Simulation summary

Ni3Sn (space group P63/mmc), (0001) surface, 6.4 Å film | PBE | mean distance to the nearest neighbour 2.564 Å | distance between the film's outermost nuclei 4.594 Å | shortest distance between two atoms 2.537 Å
NaZnSb, (100) thin film, thickness of about 9 Å, with substitution of the outermost Zn by Mg | PBE | mean distance to the nearest neighbour 2.881 Å | height between the outermost atoms 6.841 Å | distance from a replaced site to the nearest atom of the rest of the film 2.706 Å
HfNb₂Zr₃C₃N₃(101̄0) surface (space group #157), 4.8 Å thick | PBE | mean distance to the nearest neighbour 2.080 Å | distance between the film's outermost nuclei 3.134 Å | shortest distance between two atoms 1.968 Å
ordered Ga₀.₅Al₀.₅N(112̄0) surface (space group #166), 8.9 Å thick | PBE | mean distance to the nearest neighbour 1.971 Å | distance between the film's outermost nuclei 7.292 Å | shortest distance between two atoms 1.918 Å
L12 AuCu3 (space group Pm-3m), (111) surface, 6.5 Å film | PBEsol | mean distance to the nearest neighbour 2.583 Å | distance between the film's outermost nuclei 4.378 Å | shortest distance between two atoms 2.557 Å
GeTiO₃ (space group #148), 2D slab, layer count 2 | r2SCAN+rVV10 (remark: doubtful: the cells may differ in a second way, such as a distortion that only some of them made, so their differences needn't come from the stated change) | mean distance to the nearest neighbour 1.924 Å | mean spacing of the layers 6.481 Å
LiGaS₂(101̄0) surface (space group #164), 18.3 Å thick | PBEsol | mean distance to the nearest neighbour 2.469 Å | distance between the film's outermost nuclei 17.47 Å | shortest distance between two atoms 2.348 Å
NiAs-type PtBi(101̄0) surface (space group #194), 3.8 Å thick | PBEsol | mean distance to the nearest neighbour 2.767 Å | distance between the film's outermost nuclei 2.142 Å | shortest distance between two atoms 2.742 Å
MoFe2B4 (space group Immm), (001) surface, 6.3 Å film | PBEsol | mean distance to the nearest neighbour 1.939 Å | distance between the film's outermost nuclei 4.555 Å | shortest distance between two atoms 1.794 Å
rock-salt MnO(1 1 0) surface, 6.3 Å thick | PBE (remark: not the ground state) | mean distance to the nearest neighbour 2.081 Å | distance between the film's outermost nuclei 4.534 Å | shortest distance between two atoms 2.040 Å
SrCu₂N₂(1 1 0) surface (space group #10), 12.5 Å thick | PBEsol | mean distance to the nearest neighbour 1.978 Å | distance between the film's outermost nuclei 10.80 Å | shortest distance between two atoms 1.791 Å
PdZnAl4 (space group R-3m), (11-20) surface, 4.2 Å film | PBEsol | mean distance to the nearest neighbour 2.517 Å | distance between the film's outermost nuclei 2.399 Å | shortest distance between two atoms 2.464 Å
Hf₂Zr₂Se₃S₅, 2D slab | PBEsol | mean distance to the nearest neighbour 2.558 Å | height between the outermost atoms 3.241 Å | lattice constant a 7.311 Å | lattice constant b 12.65 Å | mean distance from Se to its 3 nearest neighbours 2.664 Å | mean distance from S to its 3 nearest neighbours 2.539 Å
ordered PdSi₀.₅Ge₀.₅(0 1 0) surface (space group #26), 12.3 Å thick | PBEsol | mean distance to the nearest neighbour 2.435 Å | distance between the film's outermost nuclei 11.04 Å | shortest distance between two atoms 2.359 Å
KAlMo₂O₈(101̄0) surface (space group #164), 4.9 Å thick | PBE | mean distance to the nearest neighbour 1.810 Å | distance between the film's outermost nuclei 6.915 Å | shortest distance between two atoms 1.690 Å
CoSi, (001) thin film, thickness of about 9 Å, with substitution of the outermost Co by Pd | PBE | mean distance to the nearest neighbour 2.333 Å | height between the outermost atoms 7.894 Å | distance from a replaced site to the nearest atom of the rest of the film 2.383 Å
hcp Ru(112̄0) surface, 5.4 Å thick | PBE | mean distance to the nearest neighbour 2.540 Å | distance between the film's outermost nuclei 3.820 Å | shortest distance between two atoms 2.520 Å
In₂Al₂PAs₃(0 1 0) surface (space group #8), 10.2 Å thick | LDA | mean distance to the nearest neighbour 2.435 Å | distance between the film's outermost nuclei 8.970 Å | shortest distance between two atoms 2.324 Å
Au3Cu (space group P4/mmm), (110) surface, 6.1 Å film | PBEsol | mean distance to the nearest neighbour 2.689 Å | distance between the film's outermost nuclei 4.021 Å | shortest distance between two atoms 2.608 Å
Ge2SiN4 (space group P21/m), (010) surface, 7.6 Å film | PBE | mean distance to the nearest neighbour 1.751 Å | distance between the film's outermost nuclei 6.702 Å | shortest distance between two atoms 1.627 Å
WMoN(112̄0) surface (space group #160), 7.2 Å thick | PBEsol | mean distance to the nearest neighbour 2.042 Å | distance between the film's outermost nuclei 6.043 Å | shortest distance between two atoms 1.942 Å
SiO2 (space group I-4), (110) surface, 18.8 Å film | PBE | mean distance to the nearest neighbour 1.612 Å | distance between the film's outermost nuclei 18.15 Å | shortest distance between two atoms 1.523 Å
NbWSi4 (space group C2/m), (100) surface, 8.0 Å film | PBEsol | mean distance to the nearest neighbour 2.552 Å | distance between the film's outermost nuclei 6.397 Å | shortest distance between two atoms 2.528 Å
Pb2SSe (space group R-3m), (11-20) surface, 4.2 Å film | PBEsol | mean distance to the nearest neighbour 2.724 Å | distance between the film's outermost nuclei 1.994 Å | shortest distance between two atoms 2.693 Å
příbramite (CuSbSe₂) (space group #62), (0 1 0) face, 8.1 Å thick | PBE | mean distance to the nearest neighbour 2.439 Å | distance between the film's outermost nuclei 6.831 Å | shortest distance between two atoms 2.372 Å
CaCN₂(112̄0) surface (space group #166), 7.4 Å thick | r2SCAN | mean distance to the nearest neighbour 1.514 Å | distance between the film's outermost nuclei 5.445 Å | shortest distance between two atoms 1.228 Å
rutile IrO₂(0 0 1) surface, 9.5 Å thick | PBEsol | mean distance to the nearest neighbour 1.927 Å | distance between the film's outermost nuclei 7.946 Å | shortest distance between two atoms 1.891 Å
CoB (space group Pnma), (001) surface, 5.9 Å film | PBE | mean distance to the nearest neighbour 1.889 Å | distance between the film's outermost nuclei 4.591 Å | shortest distance between two atoms 1.716 Å
Li₃LaBi₂(101̄0) surface (space group #164), 16.2 Å thick | PBEsol | mean distance to the nearest neighbour 2.868 Å | distance between the film's outermost nuclei 15.15 Å | shortest distance between two atoms 2.696 Å
NbAsP (space group C2/m), (100) surface, 7.9 Å film | r2SCAN | mean distance to the nearest neighbour 2.416 Å | distance between the film's outermost nuclei 6.305 Å | shortest distance between two atoms 2.163 Å
Zr₄TeS₃Se₄, 2D slab | PBE | mean distance to the nearest neighbour 2.639 Å | height between the outermost atoms 3.527 Å | lattice constant a 7.552 Å | mean distance from S to its 3 nearest neighbours 2.568 Å | mean distance from Te to its 3 nearest neighbours 2.927 Å
TiTaSi₂(112̄0) surface (space group #187), 4.4 Å thick | PBEsol | mean distance to the nearest neighbour 2.554 Å | distance between the film's outermost nuclei 2.582 Å | shortest distance between two atoms 2.516 Å